Computed values

4H-SiC (space group P63mc), Si on C's site next to vanadium (V, which isn't a vacancy) on Si's site, 4H polytype, charge 0, spin 1/2, on the quasi-cubic site of C and the quasi-cubic site of Si, about C1 symmetry, nucleus: V with 4 C at 1.90 to 2.40 Å and 2 Si at 2.28 to 2.61 Å, part of the defect and with the most spin
functional: PBEsol on HSE06 geometries
remark: not checked against measurements
⁵¹V quadrupolar coupling constant: 3.32 MHz

hexagonal La2O3, vanadium atom occupying a La lattice site, charge +1, spin 1/2, about Cs symmetry, nucleus: V with 4 O at 1.77 to 1.86 Å, part of the defect and with the most spin
functional: DD-PBE0 on HSE06 geometries
remark: not checked against measurements
⁵¹V quadrupolar coupling constant: 7.59 MHz

MgO (space group Fm-3m), vanadium (V, which isn't a vacancy) on Mg's site, charge +1, spin 1, about D4h symmetry, nucleus: V with 6 O at 2.02 to 2.08 Å, part of the defect and with the most spin
functional: r²SCAN on HSE06 geometries
remark: not checked against measurements
⁵¹V quadrupolar coupling constant: 7.96 MHz

sinoite (Si2N2O), vanadium atom occupying a Si lattice site, charge -1, spin 1, about C1 symmetry, nucleus: V with 1 O at 1.81 Å and 3 N at 1.92 to 1.95 Å, part of the defect and with the most spin
functional: DD-PBE0 on HSE06 geometries
remark: not checked against measurements
⁵¹V quadrupolar coupling constant: 1.26 MHz

diamond cubic Si (space group Fd-3m), Au on Si's site next to interstitial vanadium (V, which isn't a vacancy), charge +2, spin 1, about C2v symmetry, nucleus: V with 9 Si at 2.45 to 2.77 Å and 1 Au at 2.75 Å, part of the defect and with the most spin
functional: HSE06
remark: not checked against measurements
⁵¹V quadrupolar coupling constant: 3.31 MHz
nuclear quadrupole coupling asymmetry η: 0.40